DFT results

V6FePt (Pm-3) / PBE / calculated VBM–CBM gap 0.00 eV
silver lithium manganese sulfide AgLiMnS2 (I-4m2) / PBEsol (remark: not the ground state) / crystallographic density Dx 4.596 g/cc / average nearest-neighbor distance 2.498 angstrom / a-axis length 3.822 angstrom / cell parameter along the c axis 11.57 angstrom / average distance from the Mn site to its 8 nearest neighbors 2.524 angstrom
PtNi4Si5 (P4/mmm) / MACE-MPA-0 (machine-learned potential) / V/N 11.8 Å3/atom
SnCdSe2 (P4/mmm) / PET-OMAD-S (machine-learned potential) (remark: without LO-TO splitting) / highest-frequency Γ mode without LO–TO splitting 133 cm^-1